Relaxed structures from a DFT study of interstitial H near the interface of amorphous Al2O3 on monolayer MoS2

They can include metastable forms and reference structures, such as a clean host or a free molecule. Learned potentials proposed many of the starting structures, and made any amorphous part.

A periodic cell (Al120H17Mo32O188S64, charge +1), relaxed in HSE06+D3(BJ):
421
Lattice="12.6898 10.9897 0 -12.6898 10.9897 0 0 0 19.6064" pbc="T T T"
S 0.435 1.727 1.626
S -4.303 4.464 1.566
S -1.124 4.465 1.558
S 2.039 4.463 1.573
S -5.887 7.206 1.577
S -2.723 7.219 1.565
S 0.462 7.214 1.551
S 3.644 7.205 1.559
S 6.809 7.211 1.572
S -10.627 9.946 1.579
S -7.463 9.951 1.57
S -4.299 9.954 1.572
S -1.153 9.958 1.585
S 2.061 9.957 1.582
S 5.228 9.96 1.569
S 8.391 9.958 1.57
S -9.05 12.702 1.561
S -5.881 12.703 1.567
S -2.709 12.705 1.577
S 0.441 12.722 1.636
S 3.638 12.713 1.574
S 6.803 12.709 1.57
S 9.974 12.705 1.571
S -7.465 15.449 1.562
S 2.042 15.449 1.598
S -4.293 15.452 1.566
S -1.114 15.453 1.57
S 5.216 15.451 1.575
S -2.717 18.208 1.567
S 0.467 18.198 1.558
S 3.642 18.188 1.569
S -1.154 20.943 1.583
Mo 3.634 3.544 3.099
Mo -2.71 3.558 3.102
Mo 0.454 3.566 3.126
Mo -4.298 6.291 3.106
Mo -1.124 6.3 3.088
Mo 2.05 6.3 3.095
Mo 5.221 6.288 3.104
Mo -9.042 9.027 3.108
Mo -5.88 9.042 3.113
Mo -2.719 9.042 3.12
Mo 0.447 9.037 3.097
Mo 3.649 9.029 3.102
Mo 6.81 9.044 3.109
Mo 9.969 9.043 3.119
Mo -10.637 11.795 3.101
Mo -7.47 11.788 3.103
Mo -4.301 11.786 3.106
Mo -1.135 11.781 3.126
Mo 2.055 11.797 3.113
Mo 5.219 11.79 3.109
Mo 8.386 11.788 3.106
Mo 11.552 11.781 3.119
Mo -5.881 14.535 3.105
Mo -2.706 14.547 3.108
Mo 3.635 14.536 3.122
Mo 6.805 14.538 3.113
Mo 0.456 14.556 3.146
Mo -4.296 17.281 3.104
Mo -1.123 17.291 3.095
Mo 2.05 17.289 3.11
Mo 5.219 17.276 3.117
Mo 0.447 20.026 3.098
S 0.459 1.719 4.649
S -4.293 4.461 4.649
S -1.132 4.495 4.631
S 2.055 4.477 4.643
S -5.88 7.208 4.65
S -2.705 7.205 4.639
S 0.461 7.208 4.633
S 3.636 7.202 4.642
S 6.806 7.207 4.643
S -10.649 9.944 4.604
S 2.044 9.937 4.605
S -7.468 9.96 4.647
S 5.222 9.956 4.646
S -9.053 12.703 4.632
S -5.886 12.706 4.646
S -2.716 12.714 4.639
S 3.64 12.699 4.647
S 9.973 12.716 4.634
S -7.471 15.445 4.64
S -4.296 15.451 4.647
S -1.136 15.488 4.642
S -2.708 18.197 4.641
S 0.458 18.203 4.641
S -1.125 9.946 4.655
S -4.3 9.96 4.657
S 8.387 9.962 4.656
S 0.46 12.704 4.663
S 6.805 12.706 4.65
S 5.223 15.447 4.658
S 2.054 15.47 4.666
S 3.636 18.195 4.654
S -1.127 20.94 4.653
H -10.74 10.65 6.621
H 1.945 10.669 6.615
H -4.364 7.003 6.79
H -4.358 17.996 6.779
H -3.839 12.653 6.965
H 8.88 12.707 6.963
O -1.284 3.476 7.295
O -1.295 14.457 7.298
O 2.234 2.608 7.383
H -9.496 13.278 7.353
H 3.191 13.282 7.355
O 2.231 13.605 7.393
O -10.475 10.895 7.515
O 2.207 10.907 7.512
O -1.039 6.506 7.726
O -4.171 6.889 7.727
O -2.136 9.096 7.697
O -1.038 17.483 7.73
O -4.171 17.872 7.716
O -2.133 20.076 7.703
O -0.398 0.628 7.833
O -0.405 11.619 7.826
O -3.351 12.547 7.78
O 9.358 12.567 7.778
O -7.974 13.041 7.814
O 4.718 13.047 7.791
O 0.719 8.864 7.886
O 0.72 19.848 7.896
O -6.043 15.557 7.986
O 6.654 15.565 8.002
Al -1.565 1.986 8.062
O 3.884 4.813 8.065
O 1.081 5.318 8.063
Al -1.585 12.963 8.054
O 3.891 15.811 8.067
O 1.079 16.302 8.069
Al -0.665 4.806 8.172
Al -2.447 7.496 8.208
Al -0.709 9.859 8.249
Al -0.666 15.781 8.178
Al -2.446 18.473 8.204
Al 1.271 1.323 8.271
Al 0.732 7.106 8.309
O 2.718 7.574 8.323
Al 1.261 12.32 8.274
Al 0.731 18.089 8.315
O 2.716 18.559 8.33
Al -0.709 20.845 8.252
Al 2.255 4.076 8.421
O -8.138 9.918 8.435
O 4.563 9.93 8.384
Al -7.421 14.608 8.408
Al 5.274 14.609 8.402
Al 2.268 15.076 8.421
Al -10.229 9.358 8.494
Al 2.458 9.364 8.477
Al -5.568 6.084 8.617
O -7.071 7.154 8.588
O 5.616 7.154 8.554
Al -5.576 17.069 8.592
Al -7.513 11.612 8.712
Al 5.183 11.618 8.687
Al 3.967 6.432 8.75
Al 3.967 17.423 8.767
O 6.842 12.103 9.143
O 0.49 2.751 9.249
O -5.853 12.091 9.16
Al 5.508 8.755 9.321
O 0.474 13.732 9.257
Al -7.191 8.742 9.373
Al -4.104 12.414 9.422
Al 8.59 12.429 9.41
O -10.406 12.089 9.713
O 2.277 12.095 9.714
O -1.989 1.93 9.802
O -2.014 12.905 9.794
O -1.106 4.716 9.894
O -2.578 7.153 9.906
O -1.117 15.69 9.898
O -2.588 18.115 9.9
O 0.205 7.276 10.013
O -0.668 9.936 10.043
O 0.197 18.256 10.019
O -0.665 20.922 10.045
O 2.701 3.792 10.101
O 2.694 14.794 10.107
O 6.856 9.363 10.212
O 2.128 9.649 10.241
O -3.383 10.979 10.176
O 9.324 10.993 10.152
O -7.383 14.439 10.215
O 5.285 14.411 10.197
O -5.1 6.191 10.32
O -5.85 9.366 10.269
O -10.567 9.644 10.257
O -5.124 17.166 10.301
O 3.739 6.177 10.513
O -7.853 11.57 10.508
O 4.842 11.55 10.486
O 3.72 17.163 10.523
Al 1.688 2.485 10.641
Al 1.688 13.486 10.639
Al -0.869 3.072 10.684
Al -1.165 6.298 10.744
O -4.668 13.556 10.669
O 8.035 13.577 10.65
Al -0.88 14.036 10.678
Al -1.177 17.272 10.743
O 4.615 8.617 10.829
Al -1.625 11.248 10.792
Al 11.084 11.266 10.78
Al 6.229 12.928 10.846
O -8.077 8.582 10.885
Al 0.54 8.812 10.908
Al -9.577 11.131 10.942
Al 3.118 11.132 10.93
Al -6.471 12.924 10.865
Al 0.542 19.793 10.91
Al 4.027 4.474 11.103
Al -4.501 10.074 11.122
Al 8.192 10.078 11.072
Al 4.032 15.466 11.11
Al -3.743 7.102 11.317
Al -3.764 18.079 11.294
O -0.176 1.186 11.391
O -0.207 12.176 11.397
Al 3.401 7.605 11.577
Al 3.398 18.55 11.63
Al -7.084 9.959 11.737
Al 5.609 9.977 11.7
O 0.578 3.311 11.831
Al -5.842 5.604 11.793
O -3.539 8.796 11.831
O 9.142 8.79 11.784
O 0.565 14.295 11.827
Al -5.879 16.59 11.77
O -5.658 11.176 12.011
O 7.046 11.177 11.967
O -2.108 14.409 12.049
O -2.091 3.441 12.055
O -2.46 6.155 12.091
O 1.742 7.927 12.105
O -10.126 12.654 12.131
O 2.566 12.666 12.125
Al -3.844 14.099 12.087
Al 8.862 14.11 12.075
O -2.494 17.126 12.102
O 1.732 18.898 12.131
O -0.126 5.701 12.269
O -0.644 8.429 12.34
O 5.327 15.968 12.303
O -0.153 16.685 12.268
O -0.658 19.41 12.332
O 5.296 4.995 12.355
O -8.8 10.351 12.405
O 3.89 10.36 12.4
O -2.134 10.806 12.513
O 10.573 10.808 12.492
O 2.914 4.352 12.615
O -6.835 13.289 12.634
O 5.871 13.275 12.605
O 2.88 15.384 12.63
O -4.974 4.308 12.681
O -4.936 6.779 12.747
O 7.724 6.78 12.715
O -4.996 15.301 12.667
Al 0.704 1.61 12.875
Al 0.686 12.602 12.873
Al -2.165 9.094 13.014
Al 10.501 9.098 12.959
Al 1.032 4.461 13.107
Al -1.723 4.886 13.076
Al 0.466 7.168 13.124
O 6.214 9.047 13.134
Al 1.007 15.447 13.102
Al -1.735 15.846 13.071
Al 0.425 18.154 13.129
O 4.023 7.191 13.222
O -6.484 9.034 13.171
O -3.902 12.795 13.238
O 8.812 12.785 13.201
O 3.998 18.13 13.306
Al -5.631 12.241 13.614
Al 7.079 12.242 13.59
Al -9.494 13.702 13.623
Al 3.18 13.704 13.607
O -11.326 11.041 13.713
O 1.359 11.045 13.698
Al -2.386 12.045 13.705
Al 10.315 12.04 13.693
Al -6.637 14.811 13.708
Al 6.083 14.798 13.677
Al -9.59 10.823 13.835
Al 3.102 10.84 13.833
Al 3.47 5.623 13.899
Al 3.385 16.59 13.998
Al -4.535 16.657 14.011
O -0.696 1.554 14.099
O 1.475 2.871 14.143
Al -4.564 5.691 14.091
O 1.621 5.891 14.101
Al -7.783 8.406 14.14
Al 4.916 8.427 14.108
O -0.709 12.548 14.103
O 1.462 13.861 14.134
O 1.545 16.888 14.135
O -0.485 4.359 14.324
O -3.035 4.761 14.296
O -0.506 15.334 14.314
O -3.055 15.686 14.292
O 9.475 8.669 14.416
O 4.312 3.899 14.54
O -3.223 8.633 14.465
O 4.332 14.863 14.465
O -8.945 12.261 14.614
O 3.701 12.285 14.636
O -0.546 7.156 14.672
Al -5.209 9.149 14.74
Al 7.502 9.161 14.699
O -0.642 18.143 14.674
O -5.751 10.914 14.805
O 6.953 10.906 14.765
O -5.856 13.619 14.836
O 6.865 13.597 14.804
O -6.083 16.223 14.805
O 6.563 16.225 14.796
O -9.046 9.498 14.889
O 3.67 9.522 14.892
O -0.987 9.766 14.928
O -0.966 20.764 14.949
Al -12.437 10.986 15.066
Al 0.252 10.966 15.057
O -2.91 11.428 15.221
O 9.785 11.432 15.207
Al -0.107 2.834 15.387
O 6.049 8.232 15.436
Al -0.095 13.826 15.388
O -6.666 8.253 15.473
O 3.772 6.035 15.64
O -4.14 17.561 15.607
Al 0.036 5.647 15.671
O -4.212 6.536 15.701
Al 0.05 16.631 15.664
Al -2.468 18.128 15.66
Al -2.573 7.133 15.76
O 3.639 16.844 15.792
Al -2.779 4.343 16.023
Al -0.143 8.39 15.974
Al -2.64 9.797 16.005
Al 10.045 9.803 15.998
Al -2.798 15.331 16.034
Al -0.144 19.401 15.992
O 1.179 9.613 16.114
O 0.538 1.305 16.247
O -1.878 2.822 16.237
O 0.514 12.279 16.241
Al 4.437 15.318 16.219
O 1.171 20.643 16.18
Al 4.188 4.429 16.317
O -1.903 13.816 16.266
O -1.686 5.678 16.387
O -4.433 9.623 16.406
O 8.252 9.616 16.378
Al -8.574 12.379 16.352
Al 4.087 12.432 16.377
O -1.691 16.647 16.381
Al -5.478 16.651 16.448
O 0.659 4.123 16.505
Al -9.792 9.511 16.475
Al 2.897 9.555 16.468
O 0.678 15.109 16.478
Al -5.587 5.493 16.573
O 0.992 6.973 16.635
Al -5.6 11.002 16.637
Al 7.082 11.008 16.599
Al -5.64 13.718 16.565
Al 7.026 13.733 16.563
O 0.968 18.008 16.59
O 3.323 2.907 16.747
Al -2.811 12.368 16.69
Al 9.854 12.386 16.672
O -1.796 19.334 16.749
O -4.348 4.115 16.765
O -1.784 8.342 16.759
O 5.738 12.287 16.848
O 3.367 14.007 16.799
O -4.426 15.163 16.776
Al 2.701 6.656 16.927
O -6.926 12.329 16.887
O 5.914 15.066 17.035
Al 5.581 8.078 17.119
O -4.508 12.44 17.139
O 8.16 12.421 17.12
O -6.917 15.071 17.133
Al 2.639 17.603 17.084
Al -7.106 8.068 17.161
O -9.634 11.159 17.18
O 3.018 11.199 17.181
O -9.037 8.129 17.285
O 3.661 8.161 17.275
O -2.116 10.967 17.489
O 10.564 10.988 17.477
Al 1.972 3.72 17.553
O -6.353 6.645 17.642
O 6.317 6.615 17.593
Al -11.292 11.729 17.648
Al 1.986 14.819 17.601
O -6.729 9.782 17.669
O 5.976 9.76 17.656
Al 1.377 11.792 17.667
O 2.976 5.136 17.788
H 11.336 10.856 18.05
H -1.336 10.821 18.051
H -6.93 15.359 18.055
O 2.616 16.291 18.189
H -7.212 10.196 18.388
H 5.479 10.187 18.358
O 1.551 13.36 18.55
O 1.565 2.32 18.561
O 0.366 10.796 18.627
O -12.319 10.821 18.681
H 0.61 21.001 19.123
H 0.669 10.149 19.26
H 1.029 2.306 19.373
H 1.039 13.366 19.374

A periodic cell (Al120H17Mo32O188S64, net moment 1 μB), relaxed in HSE06+D3(BJ):
421
Lattice="12.6898 10.9897 0 -12.6898 10.9897 0 0 0 19.6064" pbc="T T T"
H -2.807 17.153 0.378
S -2.805 18.113 1.361
S 5.124 4.496 1.546
S 3.55 7.245 1.548
S 0.377 7.251 1.547
S 6.699 7.265 1.537
S -4.4 15.457 1.532
S -1.19 15.457 1.536
S 0.398 18.252 1.519
S 0.352 1.783 1.627
S -4.384 4.508 1.569
S -1.206 4.508 1.569
S 1.95 4.503 1.584
S -5.969 7.249 1.569
S -2.806 7.26 1.565
S -10.707 10 1.573
S -7.546 9.994 1.559
S -4.385 9.993 1.564
S -1.239 9.996 1.574
S 1.979 9.992 1.572
S 5.14 10.005 1.557
S 8.316 10.014 1.583
S 11.438 10.016 1.595
S -5.974 12.736 1.553
S -2.799 12.733 1.558
S -9.137 12.751 1.56
S 0.358 12.753 1.616
S 3.557 12.753 1.562
S 6.722 12.758 1.568
S 9.891 12.755 1.591
S 1.96 15.484 1.574
S 5.134 15.494 1.564
S 3.564 18.233 1.551
Mo -4.39 17.307 3.031
Mo -1.205 17.315 3.022
Mo -2.796 3.608 3.114
Mo 0.372 3.614 3.14
Mo 3.549 3.59 3.103
Mo -4.385 6.337 3.105
Mo -1.208 6.346 3.091
Mo 1.966 6.343 3.094
Mo 5.134 6.327 3.084
Mo -9.125 9.069 3.094
Mo -5.966 9.084 3.106
Mo -2.805 9.087 3.114
Mo 0.362 9.079 3.087
Mo 3.564 9.07 3.092
Mo 6.723 9.085 3.092
Mo -10.721 11.844 3.101
Mo -7.556 11.829 3.096
Mo -4.39 11.827 3.095
Mo -1.221 11.822 3.112
Mo 1.97 11.837 3.097
Mo 5.135 11.836 3.101
Mo 8.29 11.845 3.119
Mo 11.478 11.84 3.135
Mo -5.977 14.571 3.086
Mo -2.796 14.579 3.08
Mo 0.374 14.589 3.122
Mo 3.548 14.579 3.106
Mo 6.716 14.586 3.111
Mo 1.964 17.329 3.08
Mo 5.132 17.32 3.105
Mo 0.361 20.068 3.075
Mo 9.884 9.158 3.185
S -1.218 4.546 4.642
S 5.14 4.503 4.632
S 3.56 7.244 4.633
S 6.737 7.238 4.604
S -5.972 7.252 4.644
S -2.791 7.254 4.637
S 0.379 7.257 4.63
S -10.736 9.979 4.585
S -7.555 10 4.639
S -4.388 10.006 4.65
S -1.208 9.994 4.645
S 1.958 9.981 4.59
S 5.138 9.997 4.634
S -9.132 12.744 4.63
S -5.973 12.749 4.634
S 0.376 12.747 4.647
S 3.553 12.743 4.631
S -2.807 12.76 4.625
S 9.883 12.767 4.648
S -4.383 15.506 4.608
S -1.225 15.538 4.605
S 1.964 15.514 4.644
S 5.128 15.494 4.649
S -2.795 18.233 4.561
S 0.358 18.235 4.595
S 3.541 18.234 4.635
S 0.388 1.77 4.662
S -4.386 4.511 4.651
S 1.977 4.527 4.653
S 8.27 10.025 4.682
S 11.511 10.012 4.676
S 6.705 12.759 4.653
H -10.706 10.612 6.597
H 1.987 10.616 6.598
H -4.336 6.958 6.78
H -4.32 17.913 6.765
H -3.624 12.931 7.06
H 9.077 12.932 7.064
O -1.28 3.491 7.331
H -9.463 13.295 7.333
H 3.226 13.296 7.334
O -1.277 14.479 7.322
O 2.261 2.608 7.373
O 2.26 13.6 7.373
O -10.402 10.875 7.475
O 2.287 10.878 7.478
O -1.02 6.554 7.697
O -4.158 6.872 7.723
O -2.113 9.117 7.665
O -1.018 17.541 7.694
O -4.154 17.851 7.713
O -2.113 20.103 7.664
O -0.325 0.621 7.842
O -0.326 11.612 7.838
O -7.954 13.011 7.787
O 4.734 13.013 7.789
O 0.768 8.87 7.869
O -3.22 12.615 7.869
O 9.476 12.617 7.876
O 0.767 19.858 7.869
O -6.049 15.539 8.01
O 6.642 15.541 8.015
O 3.861 4.769 8.12
Al -0.664 4.867 8.125
O 1.09 5.321 8.069
O 3.863 15.761 8.12
Al -0.662 15.853 8.121
O 1.091 16.31 8.069
Al 1.354 1.289 8.24
Al -1.418 2.014 8.178
Al -2.437 7.526 8.194
Al -0.672 9.852 8.228
Al 1.352 12.282 8.241
Al -1.424 13.003 8.169
Al -2.436 18.511 8.189
Al -0.674 20.84 8.228
Al 0.784 7.12 8.307
O 2.742 7.553 8.326
Al 0.783 18.108 8.307
O 2.741 18.543 8.326
O -8.124 9.879 8.436
O 4.565 9.88 8.435
Al -7.432 14.578 8.411
Al 5.259 14.58 8.413
Al 2.209 4.031 8.487
Al -10.167 9.351 8.483
Al 2.524 9.352 8.483
Al 2.212 15.023 8.486
Al -5.559 6.061 8.616
O -7.066 7.121 8.595
O 5.624 7.12 8.591
Al -5.559 17.049 8.608
Al -7.516 11.585 8.703
Al 5.173 11.586 8.702
Al 3.968 6.395 8.777
Al 3.968 17.386 8.779
O -5.846 12.05 9.132
O 6.843 12.053 9.132
O 0.516 2.747 9.212
O 0.515 13.737 9.214
Al -7.158 8.714 9.378
Al 5.531 8.713 9.375
Al -4.126 12.376 9.402
Al 8.562 12.377 9.402
O -10.32 12.073 9.677
O 2.369 12.075 9.678
O -1.801 1.913 9.934
O -1.101 4.809 9.854
O -2.569 7.196 9.896
O -1.807 12.902 9.925
O -1.101 15.794 9.851
O -2.57 18.182 9.891
O 0.249 7.293 10.007
O -0.646 9.892 10.011
O 0.248 18.28 10.007
O -0.648 20.879 10.012
O 2.644 3.735 10.168
O -5.796 9.337 10.246
O 6.893 9.338 10.243
O -10.516 9.632 10.245
O 2.174 9.635 10.245
O -3.313 11.011 10.164
O 9.378 11.014 10.165
O -7.417 14.361 10.201
O 5.272 14.363 10.203
O 2.646 14.728 10.167
O -5.078 6.178 10.315
O -5.078 17.166 10.308
O 3.716 6.142 10.532
O -7.815 11.515 10.509
O 4.874 11.517 10.508
O 3.715 17.134 10.534
O -4.646 13.55 10.631
O 8.043 13.551 10.633
Al 1.627 2.363 10.66
Al -0.887 3.257 10.678
Al -1.146 6.382 10.749
Al 1.63 13.357 10.66
Al -0.884 14.239 10.672
Al -1.147 17.366 10.744
Al -1.455 11.265 10.807
Al 11.238 11.265 10.81
O -8.031 8.554 10.896
O 4.659 8.553 10.894
Al 0.593 8.826 10.906
Al -6.461 12.898 10.857
Al 6.228 12.899 10.857
Al 0.591 19.815 10.907
Al -9.547 11.113 10.954
Al 3.144 11.114 10.953
Al 4.012 4.431 11.111
Al -4.445 10.085 11.083
Al 8.244 10.086 11.079
Al 4.012 15.424 11.113
Al -3.736 7.126 11.315
Al -3.737 18.114 11.308
O 0.164 0.927 11.387
O 0.156 11.926 11.385
Al 3.434 7.54 11.637
Al 3.432 18.532 11.639
Al -7.043 9.946 11.737
Al 5.647 9.945 11.736
O 0.513 3.237 11.837
Al -5.833 5.596 11.785
O -3.507 8.817 11.833
O 9.182 8.816 11.825
O 0.515 14.23 11.837
Al -5.833 16.584 11.779
O -2.112 3.519 12.021
O -5.611 11.158 11.987
O 7.078 11.156 11.986
O -2.11 14.504 12.018
O -2.431 6.215 12.097
O 1.774 7.912 12.131
O -10.064 12.642 12.149
O 2.625 12.644 12.149
Al -3.825 14.1 12.056
Al 8.864 14.1 12.059
O -2.433 17.201 12.092
O 1.771 18.902 12.133
O -0.107 5.686 12.244
O -0.109 16.676 12.244
O 5.338 4.952 12.285
O -0.618 8.408 12.312
O 5.338 15.944 12.287
O -0.62 19.399 12.315
O -8.765 10.335 12.423
O 3.926 10.336 12.422
O -2.031 10.818 12.489
O 10.659 10.818 12.49
O 2.891 4.368 12.64
O -6.787 13.259 12.615
O 5.903 13.258 12.615
O 2.889 15.361 12.642
O -4.959 4.303 12.671
O -4.927 6.779 12.733
O 7.761 6.779 12.726
O -4.958 15.293 12.667
Al 0.768 1.535 12.913
Al 0.766 12.527 12.911
Al -2.122 9.103 13.009
Al -2.128 20.092 13.002
Al 1.019 4.422 13.092
Al -1.721 4.924 13.08
Al 0.474 7.153 13.12
Al 1.019 15.414 13.092
Al -1.719 15.911 13.075
Al 0.469 18.143 13.122
O -6.46 9.018 13.172
O 6.229 9.017 13.171
O -3.84 12.781 13.19
O 8.85 12.78 13.191
O 4.025 7.124 13.315
O 4.023 18.117 13.318
Al -5.577 12.231 13.602
Al 7.112 12.23 13.602
Al -9.474 13.691 13.615
Al 3.215 13.691 13.616
Al -2.345 12.028 13.696
Al 10.344 12.027 13.698
Al -6.581 14.792 13.674
Al 6.108 14.791 13.676
O -11.263 11.018 13.785
O 1.426 11.018 13.781
Al -9.527 10.829 13.865
Al 3.161 10.829 13.863
Al 3.404 5.584 14.003
Al 3.401 16.576 14.004
O -0.671 1.543 14.078
O 1.491 2.85 14.132
Al -4.552 5.707 14.089
O 1.574 5.872 14.128
Al -7.762 8.404 14.146
Al 4.927 8.401 14.145
O -0.671 12.532 14.077
O 1.49 13.841 14.132
Al -4.55 16.698 14.081
O 1.569 16.865 14.129
O -0.488 4.339 14.298
O -3.026 4.781 14.293
O -0.489 15.328 14.298
O -3.024 15.772 14.289
O -3.202 8.644 14.448
O 9.489 8.644 14.442
O 4.361 3.87 14.469
O 4.36 14.86 14.469
O -0.582 7.141 14.651
Al -5.183 9.14 14.734
Al 7.507 9.139 14.733
O -8.934 12.282 14.654
O 3.754 12.281 14.653
O -0.595 18.129 14.654
O -5.718 10.899 14.78
O 6.971 10.898 14.779
O -5.785 13.597 14.804
O 6.902 13.595 14.805
O -6.103 16.227 14.785
O 6.584 16.225 14.79
O -9.007 9.502 14.921
O 3.679 9.498 14.918
O -0.956 9.747 14.904
O -0.957 20.737 14.916
Al -12.407 10.939 15.099
Al 0.28 10.942 15.094
O -2.892 11.412 15.197
O 9.797 11.412 15.199
Al -0.081 2.824 15.376
Al -0.081 13.814 15.375
O -6.642 8.24 15.473
O 6.047 8.239 15.472
Al 0.076 5.636 15.648
Al 0.074 16.623 15.65
O -4.19 6.552 15.692
Al -2.53 7.117 15.73
O -4.184 17.542 15.682
Al -2.521 18.106 15.711
O 3.661 5.847 15.797
O 3.657 16.835 15.799
Al -2.754 4.338 16.016
Al -0.132 8.371 15.973
Al -2.635 9.787 15.999
Al 10.055 9.786 16.001
Al -2.755 15.328 16.011
Al -0.134 19.361 15.979
O 0.526 1.288 16.25
O -1.867 2.808 16.217
Al 4.454 4.321 16.228
O 1.17 9.62 16.186
O 0.524 12.278 16.247
O -1.869 13.798 16.215
Al 4.456 15.31 16.227
O 1.173 20.604 16.179
O -1.657 5.662 16.381
O -4.422 9.618 16.4
O 8.268 9.614 16.398
Al -8.583 12.42 16.399
Al 4.108 12.419 16.399
O -1.659 16.649 16.387
O 0.699 4.109 16.464
Al -9.788 9.523 16.494
Al 2.901 9.521 16.492
O 0.698 15.097 16.464
Al -5.564 5.498 16.568
O 0.988 6.997 16.594
Al -5.596 11.005 16.616
Al 7.095 11.003 16.616
Al -5.638 13.736 16.565
Al 7.053 13.734 16.565
Al -5.561 16.491 16.56
O 0.983 17.984 16.595
O -1.775 8.337 16.747
Al -2.816 12.373 16.661
Al 9.875 12.372 16.664
O -1.78 19.32 16.749
O 3.388 3.008 16.808
O -4.324 4.121 16.762
O 3.388 13.998 16.807
O -4.323 15.115 16.764
O -6.927 12.297 16.863
O 5.762 12.293 16.862
O -6.749 15.071 17.028
O 5.939 15.066 17.031
Al 2.659 6.608 17.087
O -4.505 12.422 17.121
O 8.185 12.419 17.121
Al 2.655 17.597 17.089
Al -7.091 8.067 17.16
Al 5.603 8.068 17.16
O -9.659 11.186 17.194
O 3.031 11.184 17.191
O -9.029 8.13 17.293
O 3.664 8.131 17.293
O -2.101 10.977 17.462
O 10.588 10.973 17.463
Al 1.999 3.822 17.596
O -6.339 6.641 17.641
O 6.366 6.646 17.641
Al 1.999 14.809 17.594
O -6.711 9.771 17.672
O 5.983 9.77 17.674
Al -11.305 11.781 17.674
Al 1.385 11.775 17.669
H -1.327 10.849 18.036
H 11.359 10.842 18.041
O 2.639 5.289 18.187
O 2.632 16.278 18.189
H -7.201 10.198 18.377
H 5.491 10.198 18.378
O 1.56 13.351 18.545
O 1.562 2.367 18.552
O -12.343 10.836 18.659
O 0.351 10.842 18.674
H 0.611 10.057 19.148
H 0.626 21.112 19.227
H 1.024 2.38 19.359
H 1.03 13.361 19.358
